When Co0.67Ta0.18Si0.15 amorphous alloy is calculated with DFT (r2SCAN) (remark: a learned potential made the glass; some cells are partly ordered), the specific heat capacity in the harmonic approximation at 500 K is 0.315 J/(g K) and the specific heat capacity in the harmonic approximation at 600 K is 0.318 J/(g K).
When amorphous Sn64Ga20Si16 oxide is calculated with r2SCAN+rVV10 (remark: a learned potential made the glass), the specific heat capacity in the harmonic approximation at 100 K is 0.170 J/(g K), the specific heat capacity in the harmonic approximation at 150 K is 0.257 J/(g K), the specific heat capacity in the harmonic approximation at 200 K is 0.326 J/(g K), the specific heat capacity in the harmonic approximation at 250 K is 0.379 J/(g K), the specific heat capacity in the harmonic approximation at 300 K is 0.419 J/(g K) and the specific heat capacity in the harmonic approximation at 400 K is 0.473 J/(g K).
When amorphous Zr55Hf21Ba17Sc7 oxide is calculated with r2SCAN+rVV10 (remark: a learned potential made the glass), the specific heat capacity in the harmonic approximation at 500 K is 0.440 J/(g K) and the specific heat capacity in the harmonic approximation at 600 K is 0.453 J/(g K).
When a-Si0.42Hf0.32Ge0.26Ox is calculated with r2SCAN+rVV10 (remark: a learned potential made the glass; the cells have voids), the specific heat capacity in the harmonic approximation at 100 K is 0.173 J/(g K), the specific heat capacity in the harmonic approximation at 150 K is 0.256 J/(g K), the specific heat capacity in the harmonic approximation at 200 K is 0.323 J/(g K), the specific heat capacity in the harmonic approximation at 250 K is 0.377 J/(g K), the specific heat capacity in the harmonic approximation at 300 K is 0.420 J/(g K) and the specific heat capacity in the harmonic approximation at 400 K is 0.482 J/(g K).
We ran r2SCAN+rVV10 on a-Ta0.6Si0.4O2.3 (remark: a learned potential made the glass) and found that its specific heat capacity in the harmonic approximation at 100 K is 0.147 J/(g K), its specific heat capacity in the harmonic approximation at 150 K is 0.219 J/(g K), its specific heat capacity in the harmonic approximation at 200 K is 0.276 J/(g K), its specific heat capacity in the harmonic approximation at 250 K is 0.322 J/(g K), its specific heat capacity in the harmonic approximation at 300 K is 0.358 J/(g K) and its specific heat capacity in the harmonic approximation at 400 K is 0.409 J/(g K).
We ran r2SCAN+rVV10 on a-Se0.6Ge0.24S0.16 (remark: a learned potential made the glass) and found that its specific heat capacity in the harmonic approximation at 500 K is 0.347 J/(g K) and its specific heat capacity in the harmonic approximation at 600 K is 0.350 J/(g K).
We ran r2SCAN+rVV10 on a-Zn0.78Si0.22O1.22 (remark: a learned potential made the glass) and found that its specific heat capacity in the harmonic approximation at 500 K is 0.634 J/(g K) and its specific heat capacity in the harmonic approximation at 600 K is 0.657 J/(g K).
We ran r2SCAN+rVV10 on a-SnInOx (Sn:In = 79:21) (remark: a learned potential made the glass) and found that its specific heat capacity in the harmonic approximation at 100 K is 0.156 J/(g K), its specific heat capacity in the harmonic approximation at 150 K is 0.232 J/(g K), its specific heat capacity in the harmonic approximation at 200 K is 0.292 J/(g K), its specific heat capacity in the harmonic approximation at 250 K is 0.337 J/(g K), its specific heat capacity in the harmonic approximation at 300 K is 0.370 J/(g K) and its specific heat capacity in the harmonic approximation at 400 K is 0.412 J/(g K).
We ran DFT (r2SCAN) on Co0.68P0.19W0.13 amorphous alloy (remark: a learned potential made the glass) and found that its specific heat capacity in the harmonic approximation at 500 K is 0.343 J/(g K) and its specific heat capacity in the harmonic approximation at 600 K is 0.347 J/(g K).
When a-Se0.67Te0.12Sb0.11Ge0.1 is calculated with r2SCAN+rVV10 (remark: a learned potential made the glass), the specific heat capacity in the harmonic approximation at 500 K is 0.276 J/(g K) and the specific heat capacity in the harmonic approximation at 600 K is 0.277 J/(g K).
We ran r2SCAN+rVV10 on a-Se0.54Ge0.28In0.18 (remark: a learned potential made the glass) and found that its specific heat capacity in the harmonic approximation at 500 K is 0.294 J/(g K) and its specific heat capacity in the harmonic approximation at 600 K is 0.295 J/(g K).
When Fe0.52Co0.28Zr0.2 amorphous alloy is calculated with DFT (r2SCAN) (remark: a learned potential made the glass; some cells are partly ordered), the specific heat capacity in the harmonic approximation at 100 K is 0.232 J/(g K), the specific heat capacity in the harmonic approximation at 150 K is 0.302 J/(g K), the specific heat capacity in the harmonic approximation at 200 K is 0.336 J/(g K), the specific heat capacity in the harmonic approximation at 250 K is 0.354 J/(g K), the specific heat capacity in the harmonic approximation at 300 K is 0.365 J/(g K) and the specific heat capacity in the harmonic approximation at 400 K is 0.376 J/(g K).
When amorphous Sn37In31Si23Hf9 oxide is calculated with r2SCAN+rVV10 (remark: a learned potential made the glass), the specific heat capacity in the harmonic approximation at 500 K is 0.469 J/(g K) and the specific heat capacity in the harmonic approximation at 600 K is 0.487 J/(g K).
We ran r2SCAN+rVV10 on a-Sn0.53Si0.27Ga0.2O1.9 (remark: a learned potential made the glass) and found that its specific heat capacity in the harmonic approximation at 500 K is 0.540 J/(g K) and its specific heat capacity in the harmonic approximation at 600 K is 0.564 J/(g K).
When a-SnGaInOx (Sn:Ga:In = 73:17:10) is calculated with r2SCAN+rVV10 (remark: a learned potential made the glass), the specific heat capacity in the harmonic approximation at 500 K is 0.455 J/(g K) and the specific heat capacity in the harmonic approximation at 600 K is 0.471 J/(g K).
When a-Si0.56Mg0.36Al0.08O1.6 is calculated with r2SCAN+rVV10 (remark: a learned potential made the glass), the specific heat capacity in the harmonic approximation at 100 K is 0.276 J/(g K), the specific heat capacity in the harmonic approximation at 150 K is 0.445 J/(g K), the specific heat capacity in the harmonic approximation at 200 K is 0.585 J/(g K), the specific heat capacity in the harmonic approximation at 250 K is 0.698 J/(g K), the specific heat capacity in the harmonic approximation at 300 K is 0.790 J/(g K) and the specific heat capacity in the harmonic approximation at 400 K is 0.923 J/(g K).
We ran r2SCAN+rVV10 on a-Se0.5Te0.26Ge0.24 (remark: a learned potential made the glass) and found that its specific heat capacity in the harmonic approximation at 100 K is 0.197 J/(g K), its specific heat capacity in the harmonic approximation at 150 K is 0.232 J/(g K), its specific heat capacity in the harmonic approximation at 200 K is 0.249 J/(g K), its specific heat capacity in the harmonic approximation at 250 K is 0.258 J/(g K), its specific heat capacity in the harmonic approximation at 300 K is 0.263 J/(g K) and its specific heat capacity in the harmonic approximation at 400 K is 0.269 J/(g K).
We ran r2SCAN+rVV10 on a-Se-Ge-Ga (30 at.% Ge and 10 at.% Ga, balance Se) (remark: a learned potential made the glass) and found that its specific heat capacity in the harmonic approximation at 500 K is 0.321 J/(g K) and its specific heat capacity in the harmonic approximation at 600 K is 0.323 J/(g K).
When a-Si0.63Ge0.26Nb0.11O2.06 is calculated with r2SCAN+rVV10 (remark: a learned potential made the glass), the specific heat capacity in the harmonic approximation at 100 K is 0.238 J/(g K), the specific heat capacity in the harmonic approximation at 150 K is 0.359 J/(g K), the specific heat capacity in the harmonic approximation at 200 K is 0.458 J/(g K), the specific heat capacity in the harmonic approximation at 250 K is 0.539 J/(g K), the specific heat capacity in the harmonic approximation at 300 K is 0.606 J/(g K) and the specific heat capacity in the harmonic approximation at 400 K is 0.706 J/(g K).
We ran r2SCAN+rVV10 on a-InGaSnOx (In:Ga:Sn = 38:35:27) (remark: a learned potential made the glass) and found that its specific heat capacity in the harmonic approximation at 500 K is 0.467 J/(g K) and its specific heat capacity in the harmonic approximation at 600 K is 0.482 J/(g K).
When amorphous Ti71Ta16Zr13 oxide is calculated with r2SCAN+rVV10 (remark: a learned potential made the glass), the specific heat capacity in the harmonic approximation at 500 K is 0.623 J/(g K) and the specific heat capacity in the harmonic approximation at 600 K is 0.647 J/(g K).
We ran r2SCAN+rVV10 on a-As0.41Te0.27Ge0.24Se0.08 (remark: a learned potential made the glass) and found that its specific heat capacity in the harmonic approximation at 500 K is 0.276 J/(g K) and its specific heat capacity in the harmonic approximation at 600 K is 0.277 J/(g K).
We ran r2SCAN+rVV10 on a-InWOx (In:W = 92:8) (remark: a learned potential made the glass) and found that its specific heat capacity in the harmonic approximation at 500 K is 0.406 J/(g K) and its specific heat capacity in the harmonic approximation at 600 K is 0.417 J/(g K).
We ran DFT (r2SCAN) on B0.32Ti0.3Ta0.23W0.15 amorphous alloy (remark: a learned potential made the glass) and found that its specific heat capacity in the harmonic approximation at 500 K is 0.265 J/(g K) and its specific heat capacity in the harmonic approximation at 600 K is 0.271 J/(g K).
We ran r2SCAN+rVV10 on a-Te0.77S0.17Ge0.06 (remark: a learned potential made the glass; the alloy has partly unmixed) and found that its specific heat capacity in the harmonic approximation at 100 K is 0.180 J/(g K), its specific heat capacity in the harmonic approximation at 150 K is 0.202 J/(g K), its specific heat capacity in the harmonic approximation at 200 K is 0.212 J/(g K), its specific heat capacity in the harmonic approximation at 250 K is 0.218 J/(g K), its specific heat capacity in the harmonic approximation at 300 K is 0.222 J/(g K) and its specific heat capacity in the harmonic approximation at 400 K is 0.225 J/(g K).
When amorphous silicon-carbon-hydrogen (73 at.% Si, 14 at.% C and 13 at.% H, mass density 2.281 g cm⁻³) is calculated with r2SCAN+rVV10 (remark: a learned potential made the glass), the specific heat capacity in the harmonic approximation at 100 K is 0.272 J/(g K), the specific heat capacity in the harmonic approximation at 150 K is 0.448 J/(g K), the specific heat capacity in the harmonic approximation at 200 K is 0.590 J/(g K), the specific heat capacity in the harmonic approximation at 250 K is 0.697 J/(g K), the specific heat capacity in the harmonic approximation at 300 K is 0.776 J/(g K) and the specific heat capacity in the harmonic approximation at 400 K is 0.880 J/(g K).
We ran r2SCAN+rVV10 on amorphous hafnium silicon oxynitride (Hf0.87Si0.13O1.195N0.537) (remark: a learned potential made the glass) and found that its specific heat capacity in the harmonic approximation at 500 K is 0.322 J/(g K) and its specific heat capacity in the harmonic approximation at 600 K is 0.334 J/(g K).
We ran r2SCAN+rVV10 on a-Ti0.91Al0.09O1.96 (remark: a learned potential made the glass) and found that its specific heat capacity in the harmonic approximation at 500 K is 0.833 J/(g K) and its specific heat capacity in the harmonic approximation at 600 K is 0.866 J/(g K).
We ran r2SCAN+rVV10 on amorphous hafnium silicon oxynitride (Hf0.88Si0.12O0.8N0.8) (remark: a learned potential made the glass) and found that its specific heat capacity in the harmonic approximation at 100 K is 0.111 J/(g K), its specific heat capacity in the harmonic approximation at 150 K is 0.161 J/(g K), its specific heat capacity in the harmonic approximation at 200 K is 0.202 J/(g K), its specific heat capacity in the harmonic approximation at 250 K is 0.233 J/(g K), its specific heat capacity in the harmonic approximation at 300 K is 0.258 J/(g K) and its specific heat capacity in the harmonic approximation at 400 K is 0.290 J/(g K).
When amorphous Co59B30Fe11 is calculated with DFT (r2SCAN) (remark: a learned potential made the glass), the specific heat capacity in the harmonic approximation at 500 K is 0.525 J/(g K) and the specific heat capacity in the harmonic approximation at 600 K is 0.537 J/(g K).
When amorphous Si66Ca34 oxynitride with 59% N is calculated with r2SCAN+rVV10 (remark: a learned potential made the glass), the specific heat capacity in the harmonic approximation at 100 K is 0.240 J/(g K), the specific heat capacity in the harmonic approximation at 150 K is 0.390 J/(g K), the specific heat capacity in the harmonic approximation at 200 K is 0.515 J/(g K), the specific heat capacity in the harmonic approximation at 250 K is 0.618 J/(g K), the specific heat capacity in the harmonic approximation at 300 K is 0.703 J/(g K) and the specific heat capacity in the harmonic approximation at 400 K is 0.826 J/(g K).
We ran r2SCAN+rVV10 on a-Sn0.34Al0.32In0.2Ga0.14O1.67 (remark: a learned potential made the glass) and found that its specific heat capacity in the harmonic approximation at 100 K is 0.171 J/(g K), its specific heat capacity in the harmonic approximation at 150 K is 0.264 J/(g K), its specific heat capacity in the harmonic approximation at 200 K is 0.341 J/(g K), its specific heat capacity in the harmonic approximation at 250 K is 0.400 J/(g K), its specific heat capacity in the harmonic approximation at 300 K is 0.445 J/(g K) and its specific heat capacity in the harmonic approximation at 400 K is 0.503 J/(g K).